formula	case	functional	remark	initial-state Ga 1s core-level binding energy shift relative to the Ga average in the defect-free film [eV]	initial-state chemical shift of the Ga 1s XPS binding energy from the same atom's defect-free value [eV]
amorphous-phase InGaZnO4	Ga atom (neighbours O at 1.89, 1.90, 1.95, 2.02 and 2.03 Å; nearest metal Zn at 2.86 Å; 3.19 Å from the defect) at interstitial H (charge +1; as a hydroxyl; nearest metals Ga at 2.6 Å, In at 2.6 Å, Zn at 2.6 Å, Zn at 2.9 Å and Ga at 3.2 Å)	r²SCAN	not checked against measurements; a learned potential made the glass; includes a lasting rearrangement of the glass; without the cell's charged background, about 0.2 eV higher per unit of positive charge; with the core hole its sign may differ	-0.07	-0.71